First-principles data

## ZnO, Zn-site vacancy (VZn), charge -2, atom: Zn with 4 O at 1.88 to 2.02 Å, 3.2 Å from the defect
PBEsol ΔSCF on r2SCAN geometries results
remark: such values missed their lab check, which had only other elements
Zn 2p core-level shift (CLS) referenced to the ideal bulk crystal: -0.96 eV

## gaseous OSiMe3, name: trimethylsiloxyl radical
r2SCAN-D4//ωB97X-D3(BJ) results
remark: this method's mean absolute error is over its lab check's limit
EA (adiabatic): 2.77 eV

## gaseous ZnMe(NMe2), name: (dimethylamido)(methyl)zinc
ωB97M-V//ωB97X-D3(BJ) results
remark: not checked against measurements; a structure keeps a stray imaginary mode
adiabatic ionisation energy: 7.33 eV

## monoclinic HfO2 (space group P21/c), Mo interstitial (Mo_i), total magnetic moment 2 μB for q = +2 and 1 μB for q = +1, metastable configuration at q = +1
r2SCAN meta-GGA results
remark: such values missed their lab check
spectral width of the emission at T = 0 K (e⁻ capture, initial q = +2): 0.47 eV

## electron-induced loss of a singly charged oxygen cation from gas-phase RhO2 leaving neutral RhO and 2 free electrons
ωB97M-V//ωB97X-D3(BJ) results
remark: not checked against measurements; unsure, as CCSD(T) disagrees
reaction threshold energy from thermochemistry at 0 K: 17.52 eV

## GaN(0001) slab with a mixed top termination of 75% Ga–NH2 and 25% Ga–NH3
r2SCAN ΔSCF on r2SCAN+rVV10 geometries results
remark: its lab check passed, but had no case like this; the slab has an unscreened polarization field; its calibration, in a metal, may not carry over
EB(Ga 2p3/2) (interior site ~6 Å deep, E_vac = 0, calibrated to one experimental line): 1120.94 eV

## uncovered (110) face of tungsten, F atom (bonded to 3 W of the surface) of reacted HF (split into F (on W) and H (on W)), surface concentration Γ = 0.88 nm⁻²
RPBE ΔSCF on r2SCAN+rVV10 geometries results
remark: not checked against measurements; other products may be lower
F 1s binding energy shift relative to F bonded to H in gas-phase HF (work function of the adsorbate-free surface added): -4.83 eV

## gas-phase reaction Hf(CH3O)3Cp + SiH3NHSiH3 → Hf(N(SiH3)2)(CH3O)3 + CpH, second reactant: a molecular model of an imide bridge; surface modeled: silicon nitride
ωB97M-V//ωB97X-D3(BJ) results
remark: not checked against measurements
activation enthalpy at 298 K relative to the separated reactants on the singlet surface: 97.0 kJ mol⁻¹

## interstitial H near the interface of amorphous HfO2 on amorphous InGa3Zn2O8, 0.9 Å into the amorphous InGa3Zn2O8 from interface 1, bonded to 1 O at charge +1, bonded to 1 O at charge -1
HSE06 hybrid DFT results
remark: one site in one model; the H stays a proton, with its electrons on the stack's own atoms; this method missed its lab check
A_iso(115In) of the atom with the highest spin population, q = 0: 4649.3 MHz

## gaseous BCl2(NCO)⁺, doublet, cation of: dichloro(isocyanato)borane
ωB97X-D3(BJ) results
stockholder (Hirshfeld) charge on B: 0.31 e
partial charge per Cl atom (Hirshfeld): 0.29 e
Hirshfeld charge on the isocyanato ligand: 0.11 e
Hirshfeld spin on B: 0.02
integrated spin density on each Cl atom (Hirshfeld partitioning): 0.49
Hirshfeld spin population on the isocyanato ligand: 0.00

## loss of one F atom from adsorbed SiF3 to the surface, forming SiF2* and F*, on Si-terminated TaSi2(10-12)
harmonic transition-state theory on optB88-vdW//rev-vdW-DF2 results
remark: the same calculation in rev-vdW-DF2 missed its lab check on barriers; a lower minimum than the products' lies just after the saddle
log10 of the site-normalized backward rate constant in s⁻¹ at unit coverages, 300 °C: 13.1

## a-Si3N4 with 4.3 NH2/nm² and 4.3 NH/nm², reaction N-[C3H7Cl2Si]* + Ru(EtCp)2 → N-Ru(EtCp)* + [C3H7Cl2Si]EtCp (Ru(EtCp)2 = bis(ethylcyclopentadienyl)ruthenium) at a full inhibitor layer of trichloro(propyl)silane (bound by Si(nPr)Cl3 + H* → SiC3H7Cl2* + HCl; 2.6 per nm²), lateral cell area 1.16 nm², under 10 Pa of gas
transition-state theory on rev-vdW-DF2//r2SCAN+rVV10 results
remark: not checked against measurements; from a constrained structure, not a true saddle; its edge-sharing tetrahedra may be unusually reactive; one patch of a glass that a learned potential made; the final products' energy is unknown; the slab has a lower form; with estimated vibrations
log10 of the net rate per site in s⁻¹ at 150 °C, ignoring competing reactions: -65.3
log10 of the net rate per site in s⁻¹ at 250 °C, ignoring competing reactions: -53.1
log10 of the net rate per site in s⁻¹ at 350 °C, ignoring competing reactions: -44.8

## amorphous InGaZnO_x (In/Ga/Zn molar ratio 5/1/6), In atom (bonded to 5 O; to 6 O without the defect; 2.46 Å from the defect) at an O vacancy (charge +2; the missing O was bonded to 3 In and 1 Zn; nearest metals In at 2.4 Å, In at 2.5 Å, Zn at 2.7 Å, In at 2.9 Å and Zn at 3.1 Å)
r2SCAN meta-GGA results
remark: such values missed their lab check, which had only other elements; a learned potential made the glass
nuclear quadrupole interaction constant C_Q(¹¹⁵In): -321 MHz
quadrupolar asymmetry: 0.30

## body-centered cubic Ta, substitutional vanadium
RPBE results
on-site magnetic moment of the solute: 0.0 μB
ΔM_tot (defective minus pristine cell): 0.0 μB

## amorphous Ga-Zn oxide (Ga:Zn = 1:1), O atom (bonded to 2 Ga and 1 Zn; 3.21 Å from the defect) at an O vacancy (charge 0; the missing O was bonded to 3 Ga; nearest metals Ga at 1.5 Å, Ga at 1.7 Å, Ga at 2.7 Å, Zn at 3.1 Å and Zn at 3.2 Å)
r2SCAN meta-GGA results
remark: not checked against measurements; a learned potential made the glass; with the core hole its sign may differ
O 1s binding energy shift without final-state effects, relative to the O average in the defect-free film: -0.54 eV
initial-state O 1s core-level binding energy shift relative to the same atom in the defect-free structure: -0.16 eV

## Al at the Cu(111)/TiN(111) coincidence interface with N-terminated TiN, one impurity atom per 0.66 nm², near-coincidence match of 4:3 surface cells, in-plane rotation 30°, misfit accommodated by straining TiN -2.4% and -2.4%
RPBE results
remark: the same calculation in r2SCAN missed its lab check; an idealized interface, with no sites tried inside the TiN
Rice-Wang embrittlement energy per solute atom, signed negative for embrittlers and positive for cohesion enhancers, solute ending up on the TiN fracture surface: -0.35 eV

## gaseous NiCl2(CO)
PBE0-D3(BJ) results
remark: a ground state's spin is unsure
Ni-L bond length (L bound through Cl): 2.106 Å
Ni-L bond length (L bound through C): 1.959 Å
IAO atomic charge at the Ni center: 1.14 e
net atomic charge of the central nickel atom by Bader partitioning: 1.07 e

## amorphous form of In2O3, In atom (bonded to 6 O; 3.73 Å from the defect) at an O vacancy (charge 0; the missing O was bonded to 4 In; nearest metals In at 1.8 Å, In at 2.0 Å, In at 2.6 Å, In at 3.0 Å and In at 3.7 Å)
LAK on r2SCAN geometries results
remark: such values missed their lab check, which had only other elements; a learned potential made the glass; it may ionize in a larger cell
nuclear quadrupole interaction constant C_Q(¹¹⁵In): -174 MHz

## perovskite LaAlO3, stress-free, space group Imma, pseudocubic axes a ≤ b ≤ c
PBEsol on r2SCAN+rVV10 geometries results
remark: this method missed its lab check; its symmetry isn't settled
ε∞,aa: 4.78
ε∞ along b: 4.82
high-frequency dielectric constant along c: 4.82

## amorphous InGaZnO_x (In/Ga/Zn molar ratio 3/1/1), O atom (bonded to 3 In and 1 Ga; 2.90 Å from the defect) at interstitial H (charge -1; as a hydroxyl; nearest metals Ga at 2.3 Å, In at 2.5 Å, In at 2.5 Å, In at 2.8 Å and Ga at 2.9 Å)
LAK on r2SCAN geometries results
remark: such values missed their lab check; a learned potential made the glass; it may ionize in a larger cell; metals trap two of the electrons, and in HSE06 such forms are almost never as stable as charge +1; includes a lasting rearrangement of the glass; the sign means little, as η is near 1
¹⁷O NMR quadrupolar coupling parameter C_Q: -1.28 MHz

## clean (110) facet of Mo, reaction Mo(CO)6 → Mo(CO)5* + CO* at a full inhibitor layer of 1-hexyne (bound by BuCCH → C6H9* + ½ H2; 5.9 per nm²), lateral cell area 1.54 nm², under 10 Pa of gas
transition-state theory on optB88-vdW//r2SCAN+rVV10 results
remark: not checked against measurements; from a constrained structure, not a true saddle; the final products' energy is unknown; with estimated vibrations
log10 of the net rate per site in s⁻¹ at 150 °C, ignoring competing reactions: -64.3
log10 of the net rate per site in s⁻¹ at 250 °C, ignoring competing reactions: -52.7
log10 of the net rate per site in s⁻¹ at 350 °C, ignoring competing reactions: -44.8

## GaAs(110) slab with each top Ga terminated by a single OH and each top As by a single H, Mo atom (in ClMoO2; bonded to 2 O and Cl, and to O of the surface) of the adsorbed product of the step O-H* + MoO2Cl2 → O-MoO2Cl* + HCl, surface concentration Γ = 0.74 nm⁻²
r2SCAN on r2SCAN+rVV10 geometries results
remark: the surface is metastable, as it has a lower form; the product may have lower forms; less sure, as electrons probably drifted into a level that the hole pulls down
Bader charge of Mo with the core hole (hole charge included): 2.22 e
adsorbate Bader electron gain in the core-hole state (overstates charge transfer): 0.63

## SiBr2Cl* dissociation to SiBrCl* + Br* over the hexagonal MoSi2(10-11) surface with Si termination
RPBE//rev-vdW-DF2 results
remark: the surface itself rearranges
forward activation barrier from the adsorbed reactant: 0.11 eV

## Zr6CuBi2 (space group P-62m), r2SCAN-optimized geometry
LAK + Boltzmann transport with a constant mean free path results
remark: not checked against measurements
three-axis-averaged transverse orbital Δρ/ρ(0) at Bℓ = 100 T nm (ℓ the mean free path): 0.94 %
three-axis-averaged transverse orbital Δρ/ρ(0) at Bℓ = 1000 T nm (ℓ the mean free path): 33 %
orbital contribution to the longitudinal magnetoresistance at Bλ = 100 T nm, averaged over x, y and z: 0.45 %
orbital contribution to the longitudinal magnetoresistance at Bλ = 1000 T nm, averaged over x, y and z: 16 %

## aqueous cleavage of the In-O bond of In(OH)2(H2O)-OIn(OH)2(H2O) (a cluster model of In2O3) by oxalic acid, with 3 extra explicit water molecules and 1 M etchant, route where the new group first attaches to the metal
LC-ωPBE-D3(BJ)/SMD//B3LYP-D4 results
remark: this method missed its lab check; no saddle was found, so a constrained structure stands in for it; includes the metal's uptake of water; the metal may hold too few waters; forms with a further bridge, which can be much lower, were left out
relative Gibbs energy of TS3 (In-O scission, 25 °C, separated reactants = 0): -84.2 kJ mol⁻¹

## gas-phase reaction SiH3N(C(CH3)(NCH(CH3)2))(CH(CH3)2) → HiPr-amd + SiH2, HiPr-amd: N,N'-diisopropylacetamidine
optB88-vdW//PBE0-D3(BJ) results
remark: not checked against measurements
enthalpy change for the reaction at 298 K: 264.8 kJ mol⁻¹

## Al(111) surface carrying 10.9 adsorbed oxygen atoms per nm², with no termination before adsorption, removal of one surface atom as Al(g), lateral cell area of 0.83 nm²
rev-vdW-DF2//r2SCAN+rVV10 results
remark: not checked against measurements; an upper bound
removal energy at the easiest site found, with any ligands taken from the surface: 4.92 eV

## second transition state in the aqueous cleavage of the Si-O bond of SiF-O at a corner of the cage Si4O6, whose other corners bear H (a cluster model of SiO2) by water, 3 further explicit waters, in pure water, associative path; at this point: H transfer
ωB97M-V/SMD//B3LYP-D4 results
Wiberg bond order (WBO) of the silicon–oxygen bond to the leaving group: 0.64
central Si atomic charge (IAO): 1.93 e
IAO partial charge of the leaving oxygen atom: -1.02 e

## F-terminated α-cristobalite SiO2(101) (4.9 F nm⁻²), etch step (*O)2SiF2 + CF4(g) → (*O)SiF3 + *OCF3 (CF4 breaking the Si-O back bond; once the site has reacted with 1 HF), periodic slab with a lateral area of 1.63 nm²
HSE06-D3(BJ)//r2SCAN+rVV10 with a CCSD(T) cluster correction results
remark: not checked against measurements
reactant adsorption energy (negative if bound): -0.16 eV
reaction energy from separated reactants to product: 0.64 eV

## loss of one Br atom from adsorbed AlH3Br to the surface, forming AlH3* and Br*, on Al-terminated Al3Ta(110)
harmonic transition-state theory on RPBE//rev-vdW-DF2 results
200 °C forward rate constant, log10(k/s⁻¹): 11.6
300 °C forward rate constant, log10(k/s⁻¹): 11.9
400 °C forward rate constant, log10(k/s⁻¹): 12.1
log10 of the site-normalized backward rate constant in s⁻¹ at unit coverages, 300 °C: 10.5

## gas-phase reaction [AlMe2(SH)]2 → 2 AlMe2(SH)
r2SCAN-D4//PBE0-D3(BJ) results
remark: not checked against measurements
298 K dissociation enthalpy: 159.9 kJ mol⁻¹

## ZrF3(CO)⁻ formation by electron attachment to gas-phase ZrF4(CO) with loss of a neutral fluorine atom
PBE0-D3(BJ)//ωB97X-D3(BJ) results
remark: not checked against measurements
reaction threshold energy from thermochemistry at 0 K: 4.40 eV